Computed values

## ordered Mg0.5Zn0.5O (1 0 0) [P-4m2], 11.3 Å thick film
LDA results
remark: doubtful: it includes the strain energy of another functional's geometry
surface energy: 1.41 J m-2

## Al2CuNi (1 1 0) [P4/mmm], 4.1 Å thick film
r2SCAN results
surface energy: 1.46 J m-2

## WIr5Al4 [P4/mmm], (110) surface, 8.2 Å film
HSE06 results
remark: doubtful: it includes the strain energy of another functional's geometry
surface energy: 2.63 J m-2

## SnCsF3 (0 1 0) [Pnma], 6.8 Å thick film
PBEsol results
surface energy: 0.21 J m-2

## ordered Hg0.4Zn0.6Se (1 0 0) [Imm2], 6.2 Å thick film
SevenNet-0 (machine-learned potential) results
surface energy: 0.24 J m-2

## Sn2Au2Sr3 (0 0 1) [C2/m], 22.7 Å thick film
optB88-vdW results
remark: doubtful: it includes the strain energy of another functional's geometry
surface energy: 0.72 J m-2

## Bi2Sn2Ca (0 0 1) [Cmcm], 4.6 Å thick film
PET-MAD-S 1.6 (machine-learned potential) results
surface energy: 0.29 J m-2

## Al2InNP2 (1 0 0) [Imm2], 7.5 Å thick film
PBEsol results
surface energy: 0.98 J m-2

## ordered ScIn0.8Ga0.2 (1 1 0) [P4/mmm], 9.0 Å thick film
SevenNet-0 (machine-learned potential) results
surface energy: 0.94 J m-2

## PtRhW (0 1 0) [Imm2], 9.7 Å thick film
BLYP results
remark: doubtful: it includes the strain energy of another functional's geometry
surface energy: 2.47 J m-2

## ordered GeS0.5Te0.5 (0 1 0) [P21/m], 6.0 Å thick film
HSE06 results
surface energy: 0.26 J m-2

## Ir4Ni [I4/m], (100) surface, 6.0 Å film
vdW-DF-cx results
remark: doubtful: it includes the strain energy of another functional's geometry
surface energy: 3.78 J m-2

## Hf2Ti2N3 [C2/m], (001) surface, 15.2 Å film
SevenNet-0 (machine-learned potential) results
surface energy: 1.52 J m-2

## ScBiO4 [P2/c], (001) surface, 5.3 Å film
HSE06 results
surface energy: 1.18 J m-2

## Zn3NiY (0 1 0) [P21/m], 8.0 Å thick film
PET-OMat-S (machine-learned potential) results
surface energy: 1.12 J m-2

## Zn5Rh6B (0 0 1) [Immm], 6.1 Å thick film
MACE-MPA-0 (machine-learned potential) results
surface energy: 1.47 J m-2